Relaxed structures from a DFT study of a free-standing 1.96 nm thick (0001) film of Ta2N (P-3m1); 12 atomic layers, both faces Ta-terminated and cut 1.26 Å above the next N layer

They can include metastable forms, forms that only their symmetry keeps from distorting, and reference structures, such as a clean host or a free molecule. Many lattices were held, and may come from another functional.

A bulk crystal (Ta2N), relaxed in r2SCAN with the lattice free:
{"group": "P-3m1", "cell": {"a": 3.075, "c": 4.896}, "sites": [["N", "1a", 0, 0, 0], ["Ta", "2d", "1/3", "2/3", 0.2576]]}

A bulk crystal (Ta2N), relaxed in PBEsol with the lattice free:
{"group": "P-3m1", "cell": {"a": 3.077, "c": 4.827}, "sites": [["N", "1a", 0, 0, 0], ["Ta", "2d", "1/3", "2/3", 0.2544]]}

A bulk crystal (Ta2N), relaxed in RPBE with the lattice free:
{"group": "P-3m1", "cell": {"a": 3.113, "c": 4.908}, "sites": [["N", "1a", 0, 0, 0], ["Ta", "2d", "1/3", "2/3", 0.2558]]}

A film (4 N and 8 Ta atoms), relaxed in PBEsol:
12
Lattice="3.0754 0 0 1.5377 2.6633 0 0 0 32.2" pbc="T T F"
Ta 3.075 1.776 7.675
N 0 0 8.864
Ta 1.538 0.888 10.072
Ta 3.075 1.776 12.461
N 0 0 13.683
Ta 1.538 0.888 14.904
Ta 3.075 1.776 17.296
N 0 0 18.517
Ta 1.538 0.888 19.739
Ta 3.075 1.776 22.128
N 0 0 23.336
Ta 1.538 0.888 24.525

A film (4 N and 8 Ta atoms), relaxed in r2SCAN:
12
Lattice="3.0754 0 0 1.5377 2.6633 0 0 0 32.2" pbc="T T F"
Ta 3.075 1.776 7.534
N 0 0 8.77
Ta 1.538 0.888 10.002
Ta 3.075 1.776 12.372
N 0 0 13.644
Ta 1.538 0.888 14.911
Ta 3.075 1.776 17.289
N 0 0 18.556
Ta 1.538 0.888 19.828
Ta 3.075 1.776 22.198
N 0 0 23.43
Ta 1.538 0.888 24.666
